{"compound": "Fe₄Rh₅Cu", "space_group": "P4/mmm", "method": "r²SCAN+rVV10", "density of states within about 0.2 eV of the Fermi level [states/eV per atom]": 0.388, "spin polarisation near the Fermi level [%]": -50.53, "largest spin moment on one atom [μB]": 3.486}
{"compound": "Fe₂Ni₇", "space_group": "P3̄1m", "system": "neutral nickel vacancy (next to 6 Fe and 6 Ni), Ni-rich case, periodic cell with 27 atoms", "method": "PET-OMat-S (machine-learned potential)", "formation energy [eV]": 1.70}
{"compound": "BaMgAu2Ga", "space_group": "I-4m2", "system": "Cd substituting for Au, 1 in 10", "method": "r²SCAN+SOC", "remark": "doubtful: it includes the strain energy of another functional's geometry", "substitution energy [eV]": 1.02}
{"compound": "Mg6ZnIn2", "space_group": "P-62m", "system": "neutral Mg vacancy (12-fold site), 27-atom cell", "method": "DFT (r2SCAN)", "mean outward shift of the defect site's first shell of neighbours [Å]": -0.088, "largest shift of a host atom [Å]": 0.293}
{"compound": "TaAu₄", "space_group": "I4/mmm", "system": "titanium dopant on a tantalum site, site fraction 1/5", "method": "hybrid DFT (HSE06)", "substitution energy [eV]": -0.64}
{"compound": "YGa3", "space_group": "Pm-3m", "system": "(111) surface, 9.7 Å film", "method": "PET-OMAD-S (machine-learned potential)", "surface energy [J/m2]": 0.96}
{"compound": "IrGe₄", "space_group": "P3₁21", "method": "DFT (PBEsol)", "density of states within about 0.4 eV of the Fermi level [states/eV per atom]": 0.248}
{"compound": "BaAsF", "space_group": "C2/m", "system": "(010) surface, 6.7 Å film", "method": "vdW-DF3-opt1", "calculated band gap [eV]": 0.41}
{"compound": "Co5Pd", "space_group": "P-3m1", "method": "PET-OMat-S (machine-learned potential)", "lowest optical phonon at the zone centre (negative if imaginary) [cm⁻¹]": 66.27}
{"compound": "CaZnGe", "space_group": "P-62m", "system": "(10-10) surface, 6.0 Å film", "method": "DFT (r2SCAN)", "work function [eV]": 3.06}
{"compound": "Zr₈Al₄CN₃", "space_group": "P3̄m1", "system": "silicon dopant on an aluminum site (site 2 of 2), site fraction 1/12", "method": "r²SCAN+SOC", "remark": "doubtful: it includes the strain energy of another functional's geometry", "substitution energy [eV]": -0.11}
{"compound": "MnGeCl₄", "space_group": "C2/m", "method": "DFT (LDA)", "largest spin moment on one atom [μB]": 4.308, "hole mass (harmonic mean over directions) [m_e]": 1.186}
{"compound": "(100)-oriented Zr₈Au surface", "space_group": "I4/mmm", "system": "t_film = 9.6 Å", "method": "DFT (PBEsol)", "work function [eV]": 3.47}
{"compound": "(110)-oriented Mg₂Nb₂O₇ surface", "space_group": "C2/m", "system": "t_film = 5.2 Å", "method": "PBEsol+DMFT", "largest lasting moment of a d shell in the paramagnet [μB]": 0.000, "largest instantaneous moment of a d shell [μB]": 1.384}
{"compound": "BaCu₆As₂", "space_group": "P4/mmm", "system": "germanium dopant on an arsenic site, 12.5% Ge substitution", "method": "optB88-vdW", "density of states within about 0.4 eV of the Fermi level [states/eV per atom]": 0.301}
{"compound": "Mg₂LaZn₄", "space_group": "I4/mmm", "method": "optB88-vdW", "volume [Å³/atom]": 19.1}
{"compound": "(010)-oriented Ca₃Ni₂Ga₃ surface", "space_group": "C2/m", "system": "t_film = 6.1 Å", "method": "hybrid DFT (HSE06)", "remark": "doubtful: it includes the strain energy of another functional's geometry", "surface energy [J/m2]": 1.18}
{"compound": "BaMgBiF", "space_group": "P4/nmm", "method": "DFT (LDA)", "mean electron effective mass [m_e]": 0.35}
{"compound": "(001)-oriented Al surface", "space_group": "P4₁32", "system": "t_film = 10.4 Å", "method": "r²SCAN+D4", "surface energy [J/m2]": 1.11, "experiment": "Al (Fm-3m): mean surface energy 0.98 J/m²"}
{"compound": "Hf₄ZrS₅Se₅", "space_group": "P3m1", "system": "tellurium dopant on a sulfur site (site 2 of 5), site fraction 1/15", "method": "DFT (LDA)", "remark": "doubtful: it includes the strain energy of another functional's geometry", "substitution energy [eV]": 1.55}
{"compound": "Zn3S2Se", "space_group": "P63mc", "system": "neutral H interstitial, 48-atom cell", "method": "PBEsol+D3", "calculated widest gap near the Fermi level [eV]": 1.426, "calculated gap between filled and empty levels [eV]": 0.000}
{"compound": "(110)-oriented Ge₃Si surface", "space_group": "P2₁/m", "system": "d_slab = 10.1 Å, hydrogen termination", "method": "LAK", "electron affinity [eV]": 3.04}
{"compound": "InAl₅P₅Sb", "space_group": "Cm", "system": "neutral phosphorus vacancy (site 3 of 5), 36-atom supercell, elemental reference states", "method": "DFT (LDA)", "remark": "doubtful: it includes the strain energy of another functional's geometry", "formation energy [eV]": 4.08}
{"compound": "CsMgAgS2", "space_group": "Cmme", "system": "neutral Mg vacancy, 30-atom cell", "method": "hybrid DFT (HSE06)", "calculated widest gap near the Fermi level [eV]": 2.909, "calculated gap between filled and empty levels [eV]": 0.000, "largest spin moment on one atom [μB]": 0.373}